DFT results

## Si0.5Ge0.5(100)-(2×1), with one H on each dimer atom versus amorphous SiO2 with 4.1 OH per nm², initial uptake of (tert-butyl)phosphine with no inhibitor, precursor at 10 Pa
transition-state theory on r²SCAN+rVV10 (no better than guessing on published processes) results
remark: this method missed its lab check on sticking probabilities; first steps on ideal surfaces, not a film's selectivity; one patch of a glass that a learned potential made; the limits are for a further step that takes 1 s or no time; the slab has a lower form; this approach missed its lab check on selectivity; uptake on SiO2 may be too low
lower limit of [log10 R_uptake(H-terminated SiGe) − log10 R_uptake(SiO2)] at 400 °C: 3.9
lower limit of [log10 R_uptake(H-terminated SiGe) − log10 R_uptake(SiO2)] at 500 °C: 3.1
lower limit of [log10 R_uptake(H-terminated SiGe) − log10 R_uptake(SiO2)] at 600 °C: 2.9
log10 uptake rate ratio (H-terminated SiGe over SiO2, 400 °C, upper bound): 12.0
log10 uptake rate ratio (H-terminated SiGe over SiO2, 500 °C, upper bound): 10.6
log10 uptake rate ratio (H-terminated SiGe over SiO2, 600 °C, upper bound): 9.5